DFT results

[HISS] low-density amorphous InGaZnO4 (5.24 g/cm³) containing one interstitial O2 molecule, at a site beside a void where it rests at charge 0 as a triplet O2 molecule, with O bonded to no metal, and O bonded to no metal (remark: a learned potential made the glass; not checked against measurements, and a related check on crystals missed; one site in one model): trap depth Ec − Et (2-/0) = 0.64 eV, trap depth Ec − Et (-/0) = 0.68 eV, trap depth Ec − Et (2-/-) = 0.61 eV
[HSE06-D3(BJ)//r2SCAN+rVV10] F-terminated m-ZrO2(-111) (18.0 F nm⁻²), reaction Zr(py)* + 4 F* → Zr vacancy + ZrF4(py)(g) (py = pyridine) at a top Zr atom (originally bonded to already come out onto the surface, 6.4 Å from its site, and has 6 F), in a rebuilt form of the surface, 1.33 nm² cell (remark: not checked against measurements; includes a rearrangement of the surface; the surface has many rebuilt forms, and lower ones may exist; the surface is metastable, as it has a lower form): energy cost of releasing the etch product from the surface into the gas phase = 3.20 eV